Simulation summary

1. C12H14Cl4N4O2Pt (P-1): r²SCAN+rVV10 elastic tensor component C45 4.6 GPa, elastic tensor component C46 -0.4 GPa, elastic tensor component C56 -6.5 GPa
2. NbS2BrCl (P-1): r²SCAN+rVV10 elastic tensor component C45 -0.7 GPa, elastic tensor component C46 -0.9 GPa, elastic tensor component C56 0.7 GPa
3. BaCaAlF7 (P2/c): r²SCAN elastic tensor component C46 2.9 GPa
4. AgTi2C (P6_3/mmc): r²SCAN elastic tensor component C11 279 GPa, elastic tensor component C12 86.2 GPa, elastic tensor component C13 59.1 GPa, elastic tensor component C33 232 GPa, elastic tensor component C44 34.7 GPa
5. BiInCa2Sb (P2_1/m): r²SCAN+rVV10 elastic tensor component C11 73.4 GPa, elastic tensor component C12 30.6 GPa, elastic tensor component C13 23.9 GPa, elastic tensor component C22 68.8 GPa, elastic tensor component C23 21.0 GPa, elastic tensor component C33 96.3 GPa
6. lithiated spinel MnLiO2: r²SCAN+U elastic tensor component C11 319 GPa, elastic tensor component C12 45.4 GPa, elastic tensor component C13 73.1 GPa, elastic tensor component C33 111 GPa, elastic tensor component C44 75.8 GPa, elastic tensor component C66 59.6 GPa
7. FeMgCuLaO6 (Pc): r²SCAN+U elastic tensor component C46 -17.2 GPa
8. Ti4NbIn3 (I4/mmm): r²SCAN elastic tensor component C11 202 GPa, elastic tensor component C12 41.6 GPa, elastic tensor component C13 107 GPa, elastic tensor component C33 138 GPa, elastic tensor component C44 85.9 GPa, elastic tensor component C66 33.1 GPa
9. IrLa3Ca (P-1): r²SCAN elastic tensor component C44 13.2 GPa, elastic tensor component C55 10.9 GPa, elastic tensor component C66 14.5 GPa, elastic tensor component C14 0.2 GPa, elastic tensor component C15 -3.0 GPa, elastic tensor component C16 0.2 GPa
10. ReInSr2N4 (P-1): r²SCAN elastic tensor component C11 118 GPa, elastic tensor component C12 41.3 GPa, elastic tensor component C13 54.9 GPa, elastic tensor component C22 77.6 GPa, elastic tensor component C23 36.4 GPa, elastic tensor component C33 126 GPa
11. K2Au2SnS4 (P-1): r²SCAN+rVV10 elastic tensor component C24 1.3 GPa, elastic tensor component C25 -0.2 GPa, elastic tensor component C26 -0.5 GPa, elastic tensor component C34 -8.3 GPa, elastic tensor component C35 0.7 GPa, elastic tensor component C36 2.1 GPa
12. C12H36AgBiI12N4 (P-1): r²SCAN+rVV10 elastic tensor component C24 0.0 GPa, elastic tensor component C25 0.9 GPa, elastic tensor component C26 0.3 GPa, elastic tensor component C34 -1.5 GPa, elastic tensor component C35 0.2 GPa, elastic tensor component C36 -0.5 GPa
13. Pt2RhW (Pmmn): r²SCAN elastic tensor component C44 127 GPa, elastic tensor component C55 106 GPa, elastic tensor component C66 54.1 GPa
14. ZnHg3Te4 (I-42m): r²SCAN+rVV10 elastic tensor component C11 57.3 GPa, elastic tensor component C12 39.0 GPa, elastic tensor component C13 39.2 GPa, elastic tensor component C33 57.1 GPa, elastic tensor component C44 22.2 GPa, elastic tensor component C66 22.7 GPa
15. In5CuS8 (C2): r²SCAN elastic tensor component C44 25.6 GPa, elastic tensor component C55 8.5 GPa, elastic tensor component C66 25.9 GPa, elastic tensor component C15 -0.6 GPa, elastic tensor component C25 0.0 GPa, elastic tensor component C35 0.4 GPa
16. Co7Ge3 (C2/m): r²SCAN elastic tensor component C11 287 GPa, elastic tensor component C12 164 GPa, elastic tensor component C13 143 GPa, elastic tensor component C22 307 GPa, elastic tensor component C23 101 GPa, elastic tensor component C33 307 GPa